First-principles data

[r2SCAN + SOC] FeIr5 [P-62m]: orbital moment of Fe for c-axis magnetisation = 0.096 μB, orbital moment per Fe atom (M ∥ a) = 0.075 μB
[r2SCAN meta-GGA] Pd5Cu2Au [I4/mmm]: electric field gradient V_zz at Au = -4.57 ×10²¹ V/m², Au-site field-gradient asymmetry parameter = 0.00, magnitude of C_Q(Au) = 60.4 MHz, highest NQR transition frequency for Au = 30.2 MHz
[r2SCAN + SOC] bismuth telluride [Fmm2], electron transport (remark: The undoped crystal's own electrons and holes change the coefficient by 10 μV/K or more up to 10¹⁸ per cm³ at 300 K, up to 10¹⁹ at 600 K and up to 10²⁰ at 900 K, and the second set's often at heavier doping and lower temperature too. Those values hang on the gap, and on giving electrons and holes the same relaxation time. r2SCAN usually makes a gap too narrow. HSE06 gives these bands a gap of 0.17 eV): max. power factor/τ (T = 900 K) = 22 ×10¹⁰ W/(m K² s)
[GW (G₀W₀@HSE06)] Cu2ZnSnTe3Se [Cm]: calculated band gap = 0.61 eV
[r2SCAN meta-GGA] Sn0.5Ir0.5O2 [P42/mnm], random alloy: site-averaged size of the atomic-sphere spin moment on iridium = 0.25 μB
[GW (G₀W₀@r2SCAN)] Zr2Ni2InBi [I-42d]: calculated smallest valence-to-conduction band separation at the same k-point = 0.62 eV, calculated band gap with SOC = 0.62 eV, calculated minimum direct band gap with spin-orbit coupling = 0.62 eV
[r2SCAN+rVV10] elpasolite Cs2NaPuCl6: m(Pu) = 4.68 μB
[HSE06 hybrid DFT] CaB2C2 [I4/mcm], vanadium substituting for calcium: ε(+1/0) − E_v = 0.29 eV, E_c − ε(+1/0) = 0.71 eV